First-principles data

α-cristobalite SiO2(101) slab with single (Q3) silanols at a coverage of 4.9 nm⁻², surface O atom (bonded to H and Si, and to In of the adsorbate; donating an H bond to O; 0.2 Å below the adsorbate-free surface's top heavy atom) beside intact adsorbed InMe3, coverage 0.61 per nm² by r2SCAN on r2SCAN+rVV10 geometries -> Bader charge of O (ground state) -1.48 e, Bader charge of O (with the core hole, counting its charge) -0.89 e
bixbyite In2O3, substitutional zinc on the indium site, charge -1, on the In site with 6 O at 2.18 Å, atom: O with 3 In at 2.11 to 2.20 Å and 1 Zn at 2.17 Å, 2.2 Å from the defect by DFT-r2SCAN -> Bader charge of O (ground state) -1.28 e, change in the Bader charge of O (from the perfect crystal) 0.01 e
bare MgO(100), surface O atom (bonded to 5 Mg, and to In of the adsorbate; 0.2 Å above the adsorbate-free surface's top heavy atom) beside intact adsorbed InMe3, coverage 0.71 per nm² by r2SCAN on r2SCAN+rVV10 geometries -> Bader charge of O (ground state) -1.61 e, Bader charge of O (with the core hole, counting its charge) -0.94 e
α-Al2O3, rhodium interstitial, charge -1 by DFT-r2SCAN -> Bader charge of O (one atom 1.0 Å from the defect's centre) -1.50 e, Bader charge of Al (one atom 1.9 Å from the defect's centre) 2.45 e, Bader charge of Al (one atom 2.0 Å from the defect's centre) 2.51 e, Bader charge of Al (one atom 2.1 Å from the defect's centre) 2.45 e, Bader charge of Al (one atom 2.3 Å from the defect's centre) 2.44 e, Bader charge of O (one atom 2.7 Å from the defect's centre) -1.68 e